DFT results

tetragonal LaMn2Al2C (space group #123), neutral C antisite on the Al site, 24-atom cell / r2SCAN / mean density of states in a window of roughly ±0.4 eV centred on EF: 0.531 states/eV per atom / spin polarization near EF: 9.82 %